First-principles data

* red bronze KMo₃O₉: rev-vdW-DF2 heat of formation -2.1 eV/atom
* green phase BaYb₂CuO₅: revPBE+D3 heat of formation -2.4 eV/atom
* tetragonal molybdenum disilicide: AM05 heat of formation -0.7 eV/atom; vs expt.: formation enthalpy -132 kJ/mol
* beta-manganese sulfide (F4̄3m): rev-vdW-DF2 heat of formation -0.6 eV/atom; vs expt.: formation enthalpy -47.6 kcal/mol (β, sphalerite, 298 K)
* baghdadite (Ca₃ZrSi₂O₉): r2SCAN heat of formation -3.4 eV/atom
* Li2In2SiSe6 (Cc): PBEsol heat of formation -0.7 eV/atom
* beta-silver telluride (P2₁/c): revPBE heat of formation -0.1 eV/atom; vs expt.: formation enthalpy -0.129 eV/atom (298 K)
* LuCo₃B₂ (P6/mmm): revPBE heat of formation -0.5 eV/atom
* rock-salt ThN (Fm-3m): r2SCANh heat of formation -1.7 eV/atom; vs expt.: formation enthalpy -93.5 kcal/mol, or -2.03 eV/atom (single crystal, 298 K)
* inyoite (CaB₃O₃(OH)₅·4H₂O): vdW-DF2 heat of formation -1.6 eV/atom
* B2 YAu (Pm3̄m): vdW-DF3-opt2 heat of formation -0.9 eV/atom
* red lead (Pb₃O₄) (P4₂/mbc): HSE06 heat of formation -1.0 eV/atom; vs expt.: formation enthalpy -1.064 eV/atom (red lead, 298 K)